crystal	symmetry	theory	lowest optical phonon at the zone centre (negative if imaginary) [cm⁻¹]
MoCoNiSi6	Imm2	PET-OMat-S (machine-learned potential)	116.5